DFT results

According to DFT-r2SCAN, cubic Fe13Sn3 in Pm-3m, no. 221 has an elastic shear modulus of 47 GPa and a tensile modulus of 128 GPa.
According to r²SCAN+rVV10, monoclinic CaGeSe2 in P2_1/c, no. 14 has an elastic shear modulus of 21 GPa and a tensile modulus of 53 GPa.
According to DFT-r2SCAN, orthorhombic MnP2 in Pnnm, no. 58 has an elastic shear modulus of 112 GPa and a tensile modulus of 254 GPa.
According to r²SCAN+rVV10, monoclinic Sc4ZrO in C2/c, no. 15 has an elastic shear modulus of 48 GPa and a tensile modulus of 122 GPa.
At the DFT-r2SCAN level, tetragonal HgAl2S4 in I-4, no. 82 shows an elastic shear modulus of 23 GPa and a tensile modulus of 59 GPa.
According to DFT-r2SCAN, orthorhombic CaNb3O6 in Immm, no. 71 has an elastic shear modulus of 95 GPa and a tensile modulus of 244 GPa.
At the DFT-r2SCAN level, rhombohedral Mn12Ge5 in R32, no. 155 shows an elastic shear modulus of 40 GPa and a tensile modulus of 102 GPa.
According to DFT-r2SCAN, rhombohedral Pd3Se2 in R32, no. 155 has an elastic shear modulus of 33 GPa and a tensile modulus of 89 GPa.
At the DFT-r2SCAN level, orthorhombic La2Ni in Pnma, no. 62 shows an elastic shear modulus of 14 GPa and a tensile modulus of 37 GPa.
According to DFT-r2SCAN, B11 TiCu has an elastic shear modulus of 67 GPa and a tensile modulus of 175 GPa. When TiCu (amorphous) is measured, the Young's modulus is 100 GPa.
At the r²SCAN+rVV10 level, Ca2Ge3O8 in C2/m shows an elastic shear modulus of 64 GPa and a tensile modulus of 169 GPa.
At the DFT-r2SCAN level, monoclinic Sr2InF7 in P2_1/c, no. 14 shows an elastic shear modulus of 36 GPa and a tensile modulus of 94 GPa.
According to r²SCAN+U, triclinic LuY7Cr8Te8O48 in P-1, no. 2 has an elastic shear modulus of 81 GPa and a tensile modulus of 208 GPa.
According to DFT-r2SCAN, hexagonal CsTlO2 in P6_3/mmc, no. 194 has an elastic shear modulus of 22 GPa and a tensile modulus of 60 GPa.
At the DFT-r2SCAN level, monoclinic Sr3(PO4)2 in C2/c, no. 15 shows an elastic shear modulus of 33 GPa and a tensile modulus of 84 GPa.
According to DFT-r2SCAN, trigonal Tb2Pt12Si7 in P-3, no. 147 has an elastic shear modulus of 61 GPa and a tensile modulus of 166 GPa.
At the r²SCAN+rVV10 level, Ca2CdTe3 in Cc shows an elastic shear modulus of 5 GPa and a tensile modulus of 14 GPa.
At the DFT-r2SCAN level, rhombohedral Lu2SI2 in R-3m, no. 166 shows an elastic shear modulus of 9 GPa and a tensile modulus of 24 GPa.
According to DFT-r2SCAN, orthorhombic Cu4In in Imma, no. 74 has an elastic shear modulus of 35 GPa and a tensile modulus of 97 GPa.
According to DFT-r2SCAN, tetragonal Pd5AgTe in P4/mmm, no. 123 has an elastic shear modulus of 40 GPa and a tensile modulus of 110 GPa.
According to DFT-r2SCAN, La2Zn7Ga in P4mm has an elastic shear modulus of 38 GPa and a tensile modulus of 97 GPa.
At the DFT-r2SCAN level, L-SbOF in Pnma, no. 62 shows an elastic shear modulus of 8 GPa and a tensile modulus of 21 GPa.
According to r²SCAN+rVV10, rhombohedral La7CuBr12 in R-3, no. 148 has an elastic shear modulus of 10 GPa and a tensile modulus of 27 GPa.
According to r²SCAN+rVV10, trigonal Mg2ZnP2 in P3m1, no. 156 has an elastic shear modulus of 37 GPa and a tensile modulus of 94 GPa.
According to DFT-r2SCAN, Sr6In2N in Fm-3m has an elastic shear modulus of 17 GPa and a tensile modulus of 41 GPa.
According to DFT-r2SCAN, orthorhombic Y2Rh2Si in Immm, no. 71 has an elastic shear modulus of 21 GPa and a tensile modulus of 58 GPa.
At the DFT-PBEsol level, monoclinic Hf15RuGe16 in Cm, no. 8 shows an elastic shear modulus of 62 GPa and a tensile modulus of 162 GPa.
At the DFT-PBEsol level, hexagonal Cu5Si in P-62m, no. 189 shows an elastic shear modulus of 50 GPa and a tensile modulus of 138 GPa.
According to DFT-r2SCAN, TiTaSi in I4/mmm has an elastic shear modulus of 93 GPa and a tensile modulus of 239 GPa.
At the r²SCAN+U level, NaCaMnO4 in Cmcm shows an elastic shear modulus of 35 GPa and a tensile modulus of 92 GPa.
At the DFT-r2SCAN level, cubic Laves phase SrIr2 shows an elastic shear modulus of 60 GPa and a tensile modulus of 161 GPa.
According to r²SCAN+rVV10, trigonal NaIrSe2 in P-3m1, no. 164 has an elastic shear modulus of 39 GPa and a tensile modulus of 98 GPa.